freestanding (110)-oriented film of TiO2 in the α-PbO2 structure (Pbcn, 5 cation layers thick), indexed with a = 4.5 Å, b = 5.5 Å, c = 4.9 Å, no adsorbates by PBEsol on r2SCAN+rVV10 geometries (remark: not checked against measurements) => surface formation energy (mean of both faces) 1.04 J m⁻², abs. face-to-face vacuum-level offset 0.02 eV
polar orthorhombic (Pca21) HfO2, clamped to the polar phase's (001) plane at +3% biaxial strain, in its own lowest orientation by DFT (LDA) (remark: not checked against measurements) => theoretical E_gap 4.19 eV
VRh3 (Pm-3m) by RPBE (remark: not checked against measurements) => ρ₀ × λ, isotropic constant electron mean free path 9.33 ×10⁻¹⁶ Ω m²
CO2(a) → CO(a) + O(a) on the Si-terminated (110) face of Mo3Si by harmonic transition-state theory on r2SCAN+rVV10//rev-vdW-DF2 (remark: the same calculation in rev-vdW-DF2 missed its lab check on barriers) => log10 k_fwd (s⁻¹) at 200 °C 9.6, log10 k_fwd (s⁻¹) at 300 °C 10.3, log10 k_fwd (s⁻¹) at 400 °C 10.9, 300 °C reverse rate constant per site at unit coverages, log10(k/s⁻¹) -0.5, log10 of the fraction of gas-phase collisions with the surface that lead to reaction at 300 °C -2.3
the gas-phase dissociation Si(iPr)Cl2 → SiCl2 + iPr by r2SCAN-D4//ωB97X-D3(BJ) (remark: not checked against measurements) => dissociation energy at 0 K 1.79 eV
amorphous ternary oxide containing indium and zinc in a mole ratio of 1 to 3, O atom (bonded to 4 Zn; 3.44 Å from the defect) at interstitial H (charge +1; as a hydroxyl; nearest metals Zn at 2.2 Å, Zn at 2.3 Å, In at 2.7 Å, In at 2.8 Å and Zn at 2.9 Å) by DFT (r2SCAN) (remark: such values missed their lab check; a learned potential made the glass) => ¹⁷O quadrupolar coupling constant C_Q 1.97 MHz, electric field gradient asymmetry parameter 0.41
gas-phase dissociation Co(CO)(NO)(NCMe) → Co(CO)(NCMe) + NO, NCMe: acetonitrile by r2SCAN-D4//ωB97X-D3(BJ) (remark: not checked against measurements; the double hybrid and the other functionals disagree) => dissociation energy at 0 K 2.18 eV
Si dangling bond (backed by three O) with added CH3 near the interface of SiO2 on Si(001), d_int = 3.1 Å (in a-SiO2, from interface #1) by HISS (remark: one site in one model; the site was built around H, so may be tight; a lower structure may be missing; not checked against measurements) => passivation reaction energy (negative if exothermic) exchanging atoms with graphite and H2 molecules (Fermi level at mid-gap of Si) -3.26 eV, defect passivation energy with CH4 as the reactant and 1/2 H2 as the byproduct (Fermi energy at the center of the silicon bandgap, negative if exothermic) -1.80 eV
gas-phase fragmentation of InH2(OH)⁺ to H⁺ and neutral InH(OH) by ωB97M-V//ωB97X-D3(BJ) (remark: not checked against measurements) => energy of dissociation at 0 K 6.66 eV
the reaction cyclo[C(CHCH3)CHCHCHCH]* → cyclo[C(CHCH2)CHCHCHCH]* + H* on Ni(111) by rev-vdW-DF2 (remark: this method missed its lab check) => activation energy from the adsorbed reactant 0.54 eV, saddle-point energy with respect to the gaseous reactant -2.29 eV
polar orthorhombic (Pca21) Hf0.5Zr0.5O2 with Nb on 12.5% of the cation sites and compensating vacancies on 3.12% of the cation sites, stress-free, one quasi-random Zr14Hf13Nb4O64 cell, uniform polarization reversal with the polar and spacer layers swapping roles by r2SCAN+rVV10 => mean anion shift relative to the cation sublattice 0.596 angstrom, path-averaged Z* per anion -1.96 e
P42/mnm phase of SnO2 in which zirconium substitutes for 3.12% of the tin atoms (8.6×10²⁰ dopants per cm³), without spin-orbit coupling, periodic arrangement of neutral dopant atoms, undoped bulk r2SCAN cell dimensions by TASK on r2SCAN geometries (remark: not checked against measurements) => M_rms·V_cell for dopant scattering of electrons (q = 0.66 Å⁻¹, states 1.28 eV from Ec) 76 eV Å³
amorphous InGaZnO_x (In/Ga/Zn molar ratio 1/2/1), In atom (bonded to 5 O at 2.05 to 2.18 Å), non-defective cell, melt-quench realization 4 by HSE06 on r2SCAN geometries (remark: such values missed their lab check, which had only other elements; a learned potential made the glass; the sign means little, as η is near 1) => QCC C_Q for In-115 -109 MHz
β-Si3N4 (0001) surface with NH2 and NH densities of 6.0 and 6.0 nm⁻², respectively, reaction N-WF5* + NH3 → N-WF4(NH2)* + HF (co-reactant's ligand exchange; following N-H* + WF6 → N-WF5* + HF; the grafted W is bonded to one N of the surface; one surface proton has also moved), lateral cell area of 1.50 nm² by RPBE//r2SCAN+rVV10 (remark: r2SCAN+rVV10 missed its lab check on barriers) => Ea (relative to the adsorbed state) 0.92 eV, energy of the transition state above the separated reactants 0.99 eV, activation energy of the reverse reaction starting from the adsorbed products 0.35 eV, overall kinetic barrier for reaction and desorption (largest cumulative climb between any state and a later one) 0.99 eV
the transition state in the aqueous cleavage of the Sn-O bond of Sn(OH)3-OZn(OH)(H2O)2 (a cluster model of an oxide of In, Ga, Zn or Sn, such as IGZO or ITO) by OH⁻, 3 further explicit waters, etchant at 1 mol/L, hydrolysis; at this point: Sn-O breaks by B3LYP-D4/C-PCM => r(Sn–O_leaving) 3.140 angstrom, magnitude of the imaginary wavenumber 93 cm⁻¹
gas-phase reaction [Bi(OH)3]2 → 2 Bi(OH)3 by a collision-limit estimate on r2SCAN-D4//PBE0-D3(BJ) (remark: not checked against measurements) => log10 of an upper bound on the high-pressure rate constant in s⁻¹ at 200 °C 9.5, log10 of an upper bound on the high-pressure rate constant in s⁻¹ at 300 °C 11.2, log10 of an upper bound on the high-pressure rate constant in s⁻¹ at 400 °C 12.4
the gas-phase dissociative ionization e⁻ + GeH3(OtBu) → GeH2(OtBu)⁺ + H + 2 e⁻ by r2SCAN-D4//ωB97X-D3(BJ) (remark: not checked against measurements) => thermodynamic threshold energy at 0 K 10.40 eV
Hf(NEtMe)4 adsorbed on hydroxylated α-Al2O3(0001), with 15.3 bridging OH per nm², adsorbed without dissociation, 0.73/nm² by r2SCAN+rVV10 => surface deformation energy 0.04 eV, adsorbate preparation energy 0.28 eV, interaction energy of the deformed adsorbate and surface -1.38 eV, non-local dispersion part of the adsorption energy -0.81 eV
ReTiSi (P-62m), r2SCAN-relaxed structure by PBEsol + Boltzmann transport with a constant mean free path (remark: the same calculation in r2SCAN missed its lab check; so anisotropic that a polycrystal's value can lie far from the mean) => 1/(e·abs(mean RH)) at 295 K 0.349 ×10²² cm⁻³, Hall-effect mobility at 295 K per nm of carrier mean free path 5.00 cm² V⁻¹ s⁻¹
surface step MoF6* + B* → MoF5* + BF* on an Mo(110) slab carrying 23.2 preadsorbed B atoms per nm², lateral cell area: 1.12 nm² by rev-vdW-DF2 (remark: this method missed its lab check on clean surfaces' barriers; only an estimate, as no saddle converged; the top lies below the separated reactants or products) => Ea relative to separately adsorbed reactants -0.14 eV
bare Ru(0001), C atom (in C2H6N; bonded to 3 H and N; C-N 1.45 Å) of the adsorbed product of the step Ta(NMe2)5 → Ta(NMe2)4* + NMe2*, coverage 0.99 per nm² by RPBE ΔSCF on r2SCAN+rVV10 geometries (remark: not checked against measurements; the product may have lower forms) => shift in carbon 1s binding energy from that of carbon bonded to 3 H and N in gaseous pentakis(dimethylamino)tantalum, after addition of the adsorbate-free surface's work function -0.03 eV
single Mg adatom on Si(111), with one CH3 on each top Si atom by transition-state theory on HSE06//r2SCAN+rVV10 (remark: the same calculation in r2SCAN+rVV10 missed its lab check on barriers; the prefactor is assumed, and may be tenfold off; only a scale, as the barrier is under 3 kT) => Γ_hop per path in the easiest direction at 25 °C 6.2e+12 s⁻¹, Γ_hop per path in the easiest direction at 100 °C 7.8e+12 s⁻¹, Γ_hop per path in the easiest direction at 250 °C 1.1e+13 s⁻¹, Γ_hop per path in the easiest direction at 400 °C 1.4e+13 s⁻¹
amorphous ternary oxide containing indium and zinc in a mole ratio of 2 to 1, O atom (bonded to 2 In and 2 Zn; 3.09 Å from the defect) at interstitial H (charge +1; as a hydroxyl; nearest metals In at 2.6 Å, In at 2.6 Å, Zn at 2.7 Å, Zn at 2.8 Å and Zn at 3.0 Å) by HSE06 on r2SCAN geometries (remark: such values missed their lab check; a learned potential made the glass; includes a lasting rearrangement of the glass) => ¹⁷O quadrupolar coupling constant C_Q 2.82 MHz
3C-SiC (F-43m), interstitial H, charge +1, no free-carrier scattering, 1e20 defects/cm³ by r2SCAN + T-matrix and Boltzmann transport (remark: this method missed its lab check on dopants that give free carriers; the defect's scattering is probably a little low; rough, as an atom is too loosely held to be harmonic; its structure depends on the supercell's size) => relative reduction in κph (300 K) 58 %, 1/κ_defective − 1/κ_pristine at 300 K 2.7 m K/kW
an extra Al atom in amorphous SiO2 of ordinary density, built by bond switching, charge +3, Fermi level at mid-gap, mean over cells' lowest sites by r2SCAN+rVV10 on r2SCAN geometries (remark: not checked against measurements; the glass is a bond-switching model) => solution energy with bulk aluminum as the reference state 3.92 eV, incorporation energy relative to an isolated Al atom 0.18 eV
interstitial H in amorphous In-Ga-Zn oxide (In:Ga:Zn = 5:1:3), 168-atom sample no. 1 by HSE06 (relaxed in HSE06) (remark: a learned potential made the glass; not checked against measurements; the RPA puts such levels lower in energy) => energy below the CB edge at which the formation energies of the most stable +1 site and the most stable -1 site cross (hydride only for charge -1) -0.91 eV, (+1/-1) charge transition level below the conduction band minimum, between the most stable site of each charge state -0.91 eV
MoOCl4 adsorbed on Mo/N-terminated β-Mo2N(001) by rev-vdW-DF2 (remark: some starts fell apart, so it may be short-lived) => ΔZPE_ads 0.03 eV, total net Bader charge summed over the adsorbate atoms -1.47 e, Δφ on adsorption at 1.08 nm² per adsorbate 1.40 eV, ω_max of the adsorbate (harmonic) 670 cm⁻¹
charge-compensated W-doped polar orthorhombic Hf0.5Zr0.5O2 (Pca2_1) with W on 6.25% and vacancies on 3.12% of the cation sites, σ = 0, single SQS configuration, Zr15Hf14W2O64 by hybrid DFT (HSE06) (remark: not checked against measurements) => ε∞ (mean) 4.60
layered Ruddlesden-Popper perovskite Sr2TiO4, cell and ions fully relaxed at 0 GPa, I4/mmm, Ruddlesden-Popper prototype axes ordered a ≤ b by DFT (LDA) (remark: the same calculation in PBEsol on the r2SCAN+rVV10 structure missed its lab check) => high-frequency dielectric constant along a 5.15, ε∞ (E ∥ b) 5.15, electronic (ion-clamped) permittivity along c 4.85
the gas-phase dissociative ionization e⁻ + Mn(OH)2 → Mn(OH)⁺ + OH + 2 e⁻ by ωB97M-V//ωB97X-D3(BJ) (remark: not checked against measurements) => thermodynamic threshold energy at 0 K 11.75 eV
wurtzite GaN alloyed with Li and Nb at 12.5% and 12.5% of the cation sites, respectively, stress-free, Ga36Li6Nb6N48 SQS supercell, one configuration, monodomain by hybrid DFT (HSE06) (remark: not checked against measurements; functionals disagree widely) => e33 -0.54 C/m2
GaN (P63mc), ordered alloy with Al on 1 of 2 Ga sites, wurtzite, charge-neutral GaAlN2 cell, space group P3m1, Al occupying entire (0001) planes, (10-10)[-12-10] shear with all other stress components relaxed by RPBE (remark: not checked against measurements; earlier instabilities weren't tested) => theoretical shear strength at the first true-stress peak 18.7 GPa, γ_eng at τ_peak 26.3 %, solute-induced relative change in the ideal shear strength (ISS) of the host 0.6 %